DFT results

DFT (PBEsol) gives the neutral point defect Va_Ca in CaCuMg (P4/nmm) (48-atom cell, from the pure elements) a defect formation energy of 2.03 eV.

EAM (force field) gives MoNi5 (Cmmm) a lowest ω_opt(Γ) (< 0 if imaginary) of 164.7 1/cm.

DFT (PBEsol) gives the point defect Sn_In in Au2InNi2 (C2/c) (1 in 6) a ΔE_sub of -0.13 eV.

PBEsol+DMFT predicts that the neutral point defect Va_Ge in CuGeMn2 (P4/mmm) (32-atom cell) has a maximum PM-phase persistent d-shell moment of 3.315 Bohr magnetons and a largest instantaneous d-shell magnetic moment of 3.513 Bohr magnetons.

HSE06 hybrid DFT predicts that the (100) surface of InAlAsSb (Pmmn) (7.5 Å film) (remark: doubtful: it includes the strain energy of another functional's geometry) has a surface energy per unit area of 0.33 J/m2.

r2SCAN meta-GGA predicts that TaW7 (P4/mmm) has an average DOS within approximately ±0.4 eV of the Fermi level of 0.363 states/eV per atom.

MACE-MPA-0 (machine-learned potential) gives the point defect Sb_V in 1T-S2V (P-3m1) (1 in 9) (remark: doubtful: it includes the strain energy of another functional's geometry) a ΔE_sub of 2.56 eV.

rev-vdW-DF2 gives the neutral point defect Va_Hf in AlCCrHf (P-6m2) (32-atom cell) an average DOS within approximately ±0.4 eV of the Fermi level of 0.639 states/eV per atom, a spin polarization near the Fermi level of 26.33 %, a net spin magnetisation per cell of 10.52 Bohr magnetons and a largest on-site spin moment of 1.896 Bohr magnetons.

PET-OMat-S (machine-learned potential) predicts that BCo2GeHf (I4mm) has a volume of 12.2 Å^3/atom.

DD-RSH-CAM predicts that the neutral point defect Va_Zn (2-fold site) in O5SiSnZn (Amm2) (48-atom cell) has a net spin magnetisation per cell of 2 Bohr magnetons and a largest on-site spin moment of 0.514 Bohr magnetons.

BLYP gives the neutral point defect Pt_Sb (next to 2 Ni, 1 Pt and 1 Sb) in NiPtSb4 (P2/m) (24-atom cell, from the pure elements) (remark: doubtful: it includes the strain energy of another functional's geometry) a defect formation energy of 0.15 eV.

r2SCAN meta-GGA predicts that the point defect O_N (site 3 of 4) in CHf2N (Pmm2) (1 in 8) has an average DOS within approximately ±0.4 eV of the Fermi level of 0.194 states/eV per atom.